Calculated properties

## Ti$_{2}$Co$_{3}$NiSiGe$_{3}$ in P1, no. 1, -2% [100] uniaxial strain
r2SCAN results
average DOS within approximately ±0.2 eV of the Fermi level: 0.672 states/eV per atom
E(ε) − E(0): 3.898 meV/atom
σ (uniaxial, tension positive): -5.034 GPa

## Ba$_{2}$LaIrO$_{6}$ in C2/m, no. 12
N12 results
average DOS within approximately ±0.2 eV of the Fermi level: 0.388 states/eV per atom
spin polarization near the Fermi level: -95.62 %
maximum local spin moment: 1.110 μB

## Fe$_{3}$Co$_{4}$Sn in P4/mmm, no. 123
LAK results
average DOS within approximately ±0.2 eV of the Fermi level: 0.177 states/eV per atom
spin polarization near the Fermi level: 70.70 %
maximum local spin moment: 3.232 μB

## LaCoO3 in Imma
WC results
average DOS within approximately ±0.2 eV of the Fermi level: 0.746 states/eV per atom
spin polarization near the Fermi level: -68.89 %
maximum local spin moment: 1.099 μB

## MgHf$_{3}$N in Pm$\bar{3}$m, no. 221
r2SCAN+SOC results
average DOS within approximately ±0.2 eV of the Fermi level: 0.561 states/eV per atom

## Ta$_{5}$Nb$_{2}$ in I4/mmm, no. 139
PBEsol results
average DOS within approximately ±0.2 eV of the Fermi level: 1.340 states/eV per atom

## Nb$_{2}$VSiGe$_{5}$ in C2, no. 5
LDA results
average DOS within approximately ±0.2 eV of the Fermi level: 0.469 states/eV per atom

## Ag$_{5}$Sn$_{2}$ in P$\bar{1}$, no. 2, (010)-plane biaxial strain: +0.8%
PBEsol results
average DOS within approximately ±0.2 eV of the Fermi level: 0.320 states/eV per atom
E(ε) − E(0): 0.676 meV/atom
mean in-plane stress σ$_{∥}$ (positive = tensile): 0.721 GPa

## CaPuO$_{4}$ in R$\bar{3}$m, no. 166
PBEsol results
remark: doubtful
average DOS within approximately ±0.2 eV of the Fermi level: 0.856 states/eV per atom
spin polarization near the Fermi level: 100 %
maximum local spin moment: 1.967 μB

## VBAsO in P4/nmm, no. 129
TM results
average DOS within approximately ±0.2 eV of the Fermi level: 0.359 states/eV per atom
spin polarization near the Fermi level: 73.96 %
maximum local spin moment: 2.260 μB

## HNiS2 in Pmn21
LDA results
average DOS within approximately ±0.2 eV of the Fermi level: 0.256 states/eV per atom

## SrAu$_{2}$ in P6/mmm, no. 191, at the lattice parameters of BaAu$_{2}$
PBEsol results
average DOS within approximately ±0.2 eV of the Fermi level: 0.344 states/eV per atom
Fermi-surface average of v$_{F}$: 7.697 10⁵ m/s
Voigt–Reuss–Hill shear modulus: 13.05 GPa
E$_{VRH}$: 35.34 GPa
C$_{11}$: 82.16 GPa
C$_{12}$: 65.60 GPa

## CaRuCuSi$_{2}$ in I$\bar{4}$m2, no. 119, (001)-plane biaxial strain: -1%
HSE06 results
average DOS within approximately ±0.2 eV of the Fermi level: 0.446 states/eV per atom

## Hf$_{4}$Fe$_{3}$Co in Pmmm, no. 47
LDA results
average DOS within approximately ±0.2 eV of the Fermi level: 0.753 states/eV per atom
maximum local spin moment: 0.000 μB

## Sr$_{2}$RhAl in R3m, no. 160
HSE06 results
average DOS within approximately ±0.2 eV of the Fermi level: 0.497 states/eV per atom
Fermi-surface average of v$_{F}$: 5.063 10⁵ m/s
Voigt–Reuss–Hill shear modulus: 8.33 GPa
E$_{VRH}$: 22.70 GPa
C$_{11}$: 58.81 GPa
C$_{12}$: 38.85 GPa

## Cu3In2 in P-3m1
PBEsol results
average DOS within approximately ±0.2 eV of the Fermi level: 0.242 states/eV per atom